Relaxed structures from a DFT study of these cases:
- the F-O pair (F off-centre on a vacant Ni site and O off-centre on a vacant Ni site) in NiAl (Pm-3m); CsCl type structure, 108-site supercell
- F off-centre on a vacant Ni site in NiAl (Pm-3m); CsCl type structure, 108-site supercell
- O off-centre on a vacant Ni site in NiAl (Pm-3m); CsCl type structure, 108-site supercell

They can include metastable forms, forms that only their symmetry keeps from distorting, and reference structures, such as a clean host or a free molecule. Many lattices were held, and may come from another functional. Learned potentials proposed many of the starting structures, and made any amorphous part.

A supercell with F in place of Ni and O in place of Ni (54 Al, 1 F, 52 Ni and 1 O atoms), relaxed in r2SCAN:
108
Lattice="8.5863 0 8.5863 0 8.5863 8.5863 -8.5863 0 8.5863" pbc="T T T"
Ni -2.79 0.001 2.896
Ni -0.019 0 2.857
Al 1.434 1.428 4.293
Al -1.408 1.453 4.297
Ni -2.825 -0.001 5.696
Ni 2.866 0.003 5.733
Ni -0.009 2.874 5.728
Ni -2.85 2.874 5.752
Ni -0.003 5.721 5.752
Al -4.321 1.403 7.114
Al 1.406 1.455 7.127
Al 4.319 1.457 7.128
Al -1.428 1.429 7.164
Al -1.429 4.295 7.179
Al 1.432 4.288 7.169
Ni 2.864 0.002 8.307
Ni -8.569 0 8.568
Ni -5.724 0.001 8.598
Ni -2.883 -0.001 8.562
Ni 0.012 0 8.617
Ni 5.708 0.001 8.623
Ni 0.016 2.844 8.604
Ni 2.863 2.846 8.623
Ni 5.708 2.846 8.607
Ni -2.873 2.851 8.582
Ni 0.01 5.734 8.587
Al -7.153 1.428 10.021
Al -4.295 1.429 10.019
Al -1.445 1.428 10.005
Al 7.167 1.428 10.009
Al -4.296 4.279 10.005
Al -1.432 4.293 10.014
Al 1.434 4.303 10.009
Al 4.29 4.305 10.009
Al -1.421 7.158 10.009
Al 1.434 7.158 10.022
Al 1.471 1.389 10.068
Al 4.251 1.389 10.073
Ni -2.846 0 11.442
Ni 0.021 2.838 11.436
Ni 5.708 2.846 11.435
Ni -5.724 2.878 11.442
Ni -2.861 2.863 11.439
Ni -2.886 5.745 11.436
Ni -0.001 5.723 11.439
Ni 2.862 5.706 11.444
Ni -5.721 0.003 11.452
Ni -0.083 0.001 11.476
Ni 2.863 2.935 11.483
Ni -5.723 5.641 11.476
Al -4.295 1.429 12.879
Al -1.453 1.451 12.883
Al 1.407 1.455 12.909
Al 4.327 1.465 12.909
Al -7.175 4.273 12.884
Al -4.273 4.271 12.883
Al -1.431 4.293 12.872
Al 1.41 4.314 12.883
Al 4.315 4.316 12.884
Al 7.159 4.297 12.873
Al -4.269 7.131 12.909
Al -1.41 7.134 12.883
Al 1.435 7.159 12.879
Al 4.29 7.158 12.879
Ni -2.833 0 14.304
Ni -0.047 0 14.289
Ni -5.724 2.892 14.304
Ni -2.851 2.873 14.314
Ni -0.009 2.868 14.337
Ni 2.862 2.899 14.282
Ni -5.724 5.677 14.289
Ni -2.856 5.715 14.337
Ni -0.01 5.715 14.314
Ni 2.861 5.693 14.302
Ni 5.736 5.715 14.314
Ni -0.031 8.585 14.302
Al 1.456 1.403 15.704
Al 1.408 7.132 15.712
Al 4.317 7.13 15.713
Al -7.129 7.181 15.708
Al -4.322 7.181 15.704
Al -1.437 1.43 15.754
Al -4.294 4.288 15.754
Al -1.431 4.293 15.764
Al 1.432 4.296 15.751
Al 4.292 4.296 15.75
Al -1.429 7.156 15.751
Al 7.15 7.156 15.755
Ni 2.862 2.841 17.149
Ni 0.01 2.851 17.171
Ni -5.724 5.742 17.154
Ni -2.873 5.734 17.171
Ni 0.017 5.742 17.188
Ni 2.862 5.736 17.204
Ni 5.706 5.741 17.19
Al -1.428 4.296 18.6
Al 1.434 4.28 18.592
Al -4.296 7.157 18.607
Al -1.444 7.158 18.592
Al 1.47 7.195 18.651
Al 4.251 7.195 18.655
O 2.857 8.581 18.873
Ni 0.001 2.865 20.026
Ni -2.86 5.725 20.026
Ni 0.028 5.752 20.022
F 2.821 8.545 21.445
Al -1.451 7.136 21.47
Al 1.409 7.133 21.497

A supercell with F in place of Ni and O in place of Ni (54 Al, 1 F, 52 Ni and 1 O atoms), relaxed in r2SCAN:
108
Lattice="8.5863 0 8.5863 0 8.5863 8.5863 -8.5863 0 8.5863" pbc="T T T"
Ni 0 0 0.331
Ni -0.01 0 2.866
Al -1.433 1.435 4.296
Al 1.433 1.427 4.3
Ni -2.869 0 5.718
Ni -0.017 0 5.701
Ni 2.888 0 5.736
Ni 5.69 0 5.732
Ni -0.005 2.883 5.725
Ni 0.036 5.663 5.728
Al -4.354 1.398 7.12
Al -1.434 1.425 7.146
Al 1.426 1.423 7.146
Al 4.295 1.437 7.153
Al -1.439 4.278 7.151
Al 1.43 4.264 7.173
Ni -2.901 0 8.547
Ni -5.734 0 8.634
Ni -0.016 0 8.598
Ni 2.883 0 8.574
Ni 5.755 0 8.551
Ni -2.88 2.844 8.561
Ni -0.009 2.859 8.584
Ni 2.87 2.862 8.586
Ni -0.018 5.701 8.592
Al -4.284 1.433 10.023
Al -1.452 1.426 9.997
Al 1.432 1.435 9.99
Al 4.32 1.444 9.99
Al -4.283 4.292 10.01
Al -1.449 4.28 10.013
Al 1.436 4.282 10.021
Al 4.304 4.294 10.01
Al -7.133 1.474 10.07
Al 7.122 1.46 10.055
Al -1.465 7.126 10.055
Al 1.454 7.113 10.07
Ni 2.902 0 11.311
Ni -5.702 0 11.443
Ni 0.005 0 11.388
Ni -0.023 2.859 11.441
Ni -2.846 0 11.467
Ni 5.684 0 11.476
Ni -2.857 2.848 11.453
Ni 2.883 2.841 11.451
Ni -5.708 2.875 11.458
Ni 5.72 2.874 11.463
Ni -5.703 5.745 11.451
Ni -2.866 5.712 11.463
Ni -0.011 5.697 11.459
Ni 2.879 5.711 11.458
Al 1.422 1.471 12.833
Al -4.292 1.434 12.882
Al -1.394 1.403 12.888
Al 4.274 1.424 12.887
Al -7.15 4.275 12.863
Al -4.28 4.281 12.886
Al -1.444 4.293 12.886
Al 1.437 4.311 12.863
Al 4.306 4.305 12.886
Al 7.142 4.293 12.886
Al -4.312 7.162 12.887
Al -1.433 7.151 12.882
Al 1.433 7.159 12.886
Al 4.294 7.153 12.882
F 1.808 0 13.923
Ni -2.815 2.822 14.314
Ni 5.691 2.838 14.314
Ni -5.723 2.876 14.309
Ni 0.036 2.924 14.315
Ni 2.832 2.919 14.314
Ni -5.755 5.668 14.314
Ni -2.895 5.748 14.314
Ni -0.005 5.704 14.311
Ni 2.863 5.711 14.309
Ni 5.771 5.765 14.314
O 0.104 0 15.543
Al -1.358 1.385 15.703
Al -4.283 4.281 15.736
Al -1.439 4.308 15.737
Al 4.303 4.305 15.736
Al 4.295 7.15 15.739
Al -4.354 7.188 15.706
Al -1.434 7.161 15.732
Al 1.426 7.164 15.733
Al 7.229 7.202 15.703
Al 1.403 1.441 15.779
Al 1.43 4.322 15.76
Al -7.183 7.145 15.779
Ni -2.84 2.852 17.144
Ni -2.88 5.742 17.148
Ni 5.746 5.735 17.144
Ni -0.018 2.885 17.178
Ni 2.865 2.857 17.163
Ni -5.722 5.729 17.163
Ni -0.009 5.727 17.17
Ni 2.87 5.724 17.172
Al -1.449 4.306 18.6
Al 1.436 4.305 18.608
Al 4.32 7.143 18.576
Al -4.284 7.154 18.61
Al -1.452 7.16 18.583
Al 1.432 7.151 18.576
Ni -0.011 2.889 20.046
Ni -2.857 5.739 20.039
Ni -0.023 5.728 20.027
Al 1.422 7.115 21.419
Al -1.394 7.183 21.474
